Co2As (space group No. 139) by SevenNet-l3i5 (machine-learned potential) => Debye temperature from elastic constants 330.5 K
Zn2PbO3 (space group No. 71) by GGA-PBEsol => Debye temperature from elastic constants 340.0 K
SnMgCs2S4 (space group No. 121) by GGA-PBEsol => Debye temperature from elastic constants 195.0 K
IrHf (space group No. 123), on the lattice of NbIr by r²SCAN => Debye temperature from elastic constants 255.6 K
ZrZnN2 (space group No. 141) by GGA-PBEsol => Debye temperature from elastic constants 522.2 K
PtSi2 (space group No. 58) by rev-vdW-DF2 => Debye temperature from elastic constants 383.3 K
AlSe2 (space group P1), on the lattice of GaSe2 by HSE => Debye temperature from elastic constants 195.5 K
CN (space group No. 58) by HSE => Debye temperature from elastic constants 1815 K
SnCuCl3 (space group No. 6) by GGA-PBEsol => Debye temperature from elastic constants 156.7 K
LiHg2GaSe4 (space group I-4) by GGA-PBEsol => Debye temperature from elastic constants 175.2 K
Cd4Pd4La3 (space group No. 71) by r²SCAN => Debye temperature from elastic constants 173.6 K
HfS2 (space group No. 29) by r²SCAN => Debye temperature from elastic constants 336.8 K
Rb3K3H4Cl2 (space group No. 5) by HISS => Debye temperature from elastic constants 221.4 K
MoC (space group P63/mmc) by HSE => Debye temperature from elastic constants 772.7 K; vs expt.: MoC (phase not stated): Debye temperature 620 K
CoPt7 (space group No. 139) by MACE-MPA-0 (machine-learned potential) (remark: not the ground state) => Debye temperature from elastic constants 263.2 K
InB3AsSb3 (space group No. 38) by MACE-MPA-0 (machine-learned potential) => Debye temperature from elastic constants 266.6 K